{"compound": "Y2SiTe", "space_group": "R-3m", "system": "(10-14) surface", "method": "RPBE", "C adsorption energy (RPBE) [eV]": 2.46}
{"compound": "double perovskite Ba2HoSbO6", "method": "r2SCAN meta-GGA", "lowest E_f (antisite pair) [eV]": 3.08}
{"compound": "trigonal vanadium molybdenum carbide (VMo2C2)", "space_group": "P-3m1, No. 164", "system": "without spin polarization", "method": "r2SCAN meta-GGA", "average volume per atom [A^3/atom]": 11.0}
{"compound": "monoclinic Cu16Hg7ZnGe8S32", "space_group": "Cm, No. 8", "method": "r²SCANh", "magnetic moment [μB/atom]": 0.00}
{"compound": "Ag24Mg7TiF48", "space_group": "P-1", "method": "r2SCAN meta-GGA", "remark": "the magnetic order is undecided", "largest atomic magnetic moment [Bohr magnetons]": 0.53, "μ_0M [T]": 0.07, "absolute value of the spin polarization at E_F [%]": 99, "energy change from FM to the most stable non-FM ordering [meV per magnetic atom]": 2}
{"compound": "cubic Ga4Al4SnSb6Te", "space_group": "F-43m, No. 216", "system": "without spin polarization", "method": "r²SCAN+rVV10", "heat of formation [eV atom⁻¹]": -0.17}
{"compound": "Sr2CuO2Se", "space_group": "P4/mmm", "method": "r2SCAN meta-GGA", "magnetic moment [μB/atom]": 0.00}
{"compound": "orthorhombic strontium aluminum oxide (Sr2Al2O5)", "space_group": "Ima2, No. 46", "method": "r²SCAN, of the electrons alone, at long wavelengths", "optical index n": 1.813, "birefringence δ": 0.022}
{"compound": "Al4SiO8", "space_group": "C2/m", "method": "r2SCAN meta-GGA", "magnetic moment [μB/atom]": 0.00}
{"compound": "La2MoO6", "space_group": "I41/acd", "system": "(112) surface", "method": "r2SCAN meta-GGA", "surface energy γ [J m-2]": 0.70}
{"compound": "triclinic Na6Zn4O6(O2)", "space_group": "P-1, No. 2", "method": "r²SCAN+rVV10", "magnetic moment [μB/atom]": 0.00}
{"compound": "Zn3Ta2O8", "space_group": "C2/c", "system": "neutral O vacancy, O-rich", "method": "r2SCAN meta-GGA", "energy of formation [eV]": 5.16}